Simulation summary

| Crystal | Space group | Case | Functional | Energy in LDA above the mixture of its competing phases [meV per atom] |
|---|---|---|---|---|
| Co₃B | Pnma | compare: mixture | LDA against the same mixture | 18 |
| Ru₃RhB₆ | P6̄m2 | compare: mixture | LDA against the same mixture | 34 |
| BaHF | P4/nmm | compare: mixture | LDA against the same mixture | 53 |
| SrIn₃ | I4/mcm | compare: mixture | LDA against the same mixture | 46 |
| NaMg₂Pd₂Pt | P4/mmm | compare: mixture | LDA against the same mixture | 48 |
| PbBiTe | P3m1 | compare: mixture | LDA against the same mixture | 244 |
| YCoGa₂ | Cmcm | compare: mixture | LDA against the same mixture | -52 |
| Mg₂PdIn₂ | P4/mmm | compare: mixture | LDA against the same mixture | 30 |
| LaNiSb | P6₃/mmc | compare: mixture | LDA against the same mixture | -48 |
| PaSi₃ | Pm3̄m | compare: mixture | LDA against the same mixture | -68 |
| SrGeS₂ | P2₁/m | compare: mixture | LDA against the same mixture | 58 |
| Mg3AlN3 | R3m | compare: mixture | LDA against the same mixture | 69 |
| K₃Ta(O₂)₄ | I4̄2m | compare: mixture | LDA against the same mixture | 120 |
| NiAs-type IrTe | - | compare: mixture | LDA against the same mixture | 311 |
| BaRu₂Sb₂ | I4/mmm | compare: mixture | LDA against the same mixture | 59 |
| NaCaScF₆ | P3 | compare: mixture | LDA against the same mixture | -8 |
| NiSi₄ | P3̄m1 | compare: mixture | LDA against the same mixture | 148 |
| TcAs | Pnma | compare: mixture | LDA against the same mixture | 5 |
| LiAlS4 | P21/c | compare: mixture | LDA against the same mixture | 19 |
| Li8AlN | P3m1 | compare: mixture | LDA against the same mixture | 39 |
| LiSn2 | P4/mmm | compare: mixture | LDA against the same mixture | -6 |
| Zr₂CuSb₃ | P4̄m2 | compare: mixture | LDA against the same mixture | 72 |
| cubic CaZrF6 | Fm-3m | compare: mixture | LDA against the same mixture | 77 |
| Y3PdC | Cmcm | compare: mixture | LDA against the same mixture | 55 |